Q: What does DFT (PBE) give for the (0001) surface of Zr3N2 [R-3c] (10.5 Å film)?
A: The surface energy σ is 2.35 J m⁻².

Task: estimate the DFT (PBEsol) result for the (100) surface of MnP-type PdSi [Pnma] (13.9 Å film).
Answer: surface energy σ 1.82 J m⁻²

Task: estimate the DFT (r2SCAN) result for the ordered Mg2Si0.5Ge0.5(101) surface [P4/mmm] (film thickness 14.5 Å).
Answer: surface energy σ 0.66 J m⁻²

Q: What does DFT (PBE) give for the (11-20) surface of PbSb2O6-type SrSb2O6 [P-31m] (5.4 Å film)?
A: The surface energy σ is 0.93 J m⁻².